Ti solute at a symmetric Σ11 (113)/[1-10] tilt boundary in BCC Mo, boundary loaded with 1.01 solute atoms per nm²
functional: RPBE
remark: the same calculation in r2SCAN missed its lab check
segregation energy from its most stable site in bulk Mo (negative if bound) (most stable site): -0.27 eV